{"compound": "Sn3HgSeTe3", "space_group": "Amm2", "method": "DFT (LDA)", "remark": "doubtful: it relaxed to a cell whose proportions differ from the given one's by over 8%", "volume [Å³ per atom]": 28.7}